PBEsol predicts that BeCd2SSe2 (Imm2) has a harmonic average of the effective mass of holes over crystal directions of 0.262 mₑ.
PBEsol+D3(BJ) gives As1 B4 P2 Sb1 (Pm, no. 6) (1 + 1 superlattice) (remark: doubtful: the gap is so narrow that the bands may be inverted) a harmonic average of the effective mass of holes over crystal directions of 0.336 mₑ.
PBEsol predicts that SnPbSb2O4ICl (Amm2) (1 + 1 superlattice) (remark: doubtful: it relaxed to a cell whose proportions differ from the given one's by over 8%) has a harmonic average of the effective mass of holes over crystal directions of 1.027 mₑ, an isotropic shear modulus μ (Hill approximation) of 22.93 GPa, a VRH Young's modulus of 57.46 GPa, a max. Γ phonon freq. (computed cell) of 528.1 cm-1, a ν_H of 0.253 and a polycrystalline longitudinal sound velocity of 3.227 km s⁻¹.
r2SCAN gives Br1 Cl1 H2 O2 Pb1 Sr1 (P3m1, no. 156) (1 + 1 superlattice) a harmonic average of the effective mass of holes over crystal directions of 1.852 mₑ and a median energy of optical transitions of 8.072 eV.
r2SCAN gives As2 Hg1 Mg2 (P3m1, no. 156) (remark: doubtful: the gap is so narrow that the bands may be inverted) a harmonic average of the effective mass of holes over crystal directions of 0.222 mₑ.
GLLB-SC predicts that CdZn5Se6 (R3) has a harmonic average of the effective mass of holes over crystal directions of 0.327 mₑ.
r2SCAN gives Au2 Cs2 Se1 Te1 (C2/m, no. 12) (2 + 2 superlattice) a harmonic average of the effective mass of holes over crystal directions of 0.752 mₑ.
r2SCAN predicts that chalcopyrite MgSnSb₂ has a harmonic average of the effective mass of holes over crystal directions of 0.148 mₑ.
LAK predicts that Na2 Rh1 Sb1 Se4 (P2₁/m, no. 11) (2 + 2 superlattice) has a harmonic average of the effective mass of holes over crystal directions of 0.867 mₑ.
PBEsol predicts that Cs1 H2 Rb1 Te2 (Pm, no. 6) (1 + 1 superlattice) has a harmonic average of the effective mass of holes over crystal directions of 0.661 mₑ.
r2SCAN predicts that Mg1 Pb2 Se4 Sn1 (C2/m, no. 12) has a harmonic average of the effective mass of holes over crystal directions of 0.208 mₑ.
r²SCAN+D4 gives In2 S1 Se1 (P2/m, no. 10) (1 + 1 superlattice) a harmonic average of the effective mass of holes over crystal directions of 0.436 mₑ and a median energy of optical transitions of 4.105 eV.
PBEsol gives As1 Ge1 Mg1 Sb1 (P4̄, no. 81) (2 + 2 superlattice) a harmonic average of the effective mass of holes over crystal directions of 0.102 mₑ.
PBEsol gives As2 Ga3 In3 P4 (C222, no. 21) (2 + 2 superlattice) a harmonic average of the effective mass of holes over crystal directions of 0.112 mₑ.
PBEsol gives Al1 Ga1 N2 (P3m1, no. 156) (3 + 3 superlattice) a harmonic average of the effective mass of holes over crystal directions of 0.666 mₑ, an isotropic shear modulus μ (Hill approximation) of 113.4 GPa, a VRH Young's modulus of 285.1 GPa, a ν_H of 0.257, a hardness (Vickers, empirical estimate) of 17.12 GPa and a polycrystalline longitudinal sound velocity of 8.551 km s⁻¹.
r2SCAN gives Al2 La1 O6 Y1 (P4/mmm, no. 123) (1 + 1 superlattice) (remark: doubtful) a harmonic average of the effective mass of holes over crystal directions of 0.865 mₑ.
PBEsol predicts that As1 In3 P2 (I4̄m2, no. 119) (remark: doubtful: the gap is so narrow that the bands may be inverted) has a harmonic average of the effective mass of holes over crystal directions of 0.051 mₑ.
PBEsol predicts that Ca2 O6 Pb1 Zr1 (C2/m, no. 12) (remark: doubtful: two programs disagree under PBEsol) has a harmonic average of the effective mass of holes over crystal directions of 1.510 mₑ.
SCAN gives Y2CS (R3m) a harmonic average of the effective mass of holes over crystal directions of 0.429 mₑ.
r2SCAN predicts that Na2SrCaSb2 (P-4m2) (2 + 2 superlattice) (remark: doubtful) has a harmonic average of the effective mass of holes over crystal directions of 3.445 mₑ.
TPSS predicts that hexagonal La2O3 (P-3m1) (remark: doubtful) has a harmonic average of the effective mass of holes over crystal directions of 1.963 mₑ.
PBEsol predicts that Pb1 S3 Th1 (P2₁/m, no. 11) has a harmonic average of the effective mass of holes over crystal directions of 0.622 mₑ.
vdW-DF-C09 predicts that lead hafnate (PbHfO₃) (Amm2, no. 38) has a harmonic average of the effective mass of holes over crystal directions of 0.572 mₑ.
PBEsol predicts that Ge1 Mg2 O6 Ti1 (Amm2, no. 38) (2 + 2 superlattice) has a harmonic average of the effective mass of holes over crystal directions of 0.933 mₑ.
PBEsol predicts that Au1 La2 Li1 O2 S1 Te1 (Pm, no. 6) (2 + 2 superlattice) has a harmonic average of the effective mass of holes over crystal directions of 0.458 mₑ.
r²SCAN-L predicts that YS2 (Immm) has a harmonic average of the effective mass of holes over crystal directions of 0.542 mₑ and a median energy of optical transitions of 5.655 eV.
r2SCAN predicts that Ba1 Ca4 Se1 Sr1 Te5 (Cm, no. 8) (1 + 1 superlattice) has a harmonic average of the effective mass of holes over crystal directions of 0.390 mₑ.
MVS predicts that orthorhombic indium vanadate (remark: doubtful) has a harmonic average of the effective mass of holes over crystal directions of 1.444 mₑ.
WC predicts that Ag1 Au1 Ge1 O2 (C2/c, no. 15) has a harmonic average of the effective mass of holes over crystal directions of 0.495 mₑ.
r2SCAN predicts that InAlSe3 (R3m) has a harmonic average of the effective mass of holes over crystal directions of 0.817 mₑ.
PBEsol predicts that Ca2LaScCu2Se6 (P-1) (2 + 2 superlattice) (remark: doubtful) has a harmonic average of the effective mass of holes over crystal directions of 0.767 mₑ.
r²SCAN-L predicts that Ge1 S1 Se1 (P2₁/c, no. 14) (2 + 2 superlattice) has a harmonic average of the effective mass of holes over crystal directions of 0.683 mₑ.